Calculated properties

HgCdSe₂ (space group P4̄m2, no. 115) (superlattice period 1 + 1) was studied in r2SCAN, where its compression modulus equals 51 GPa.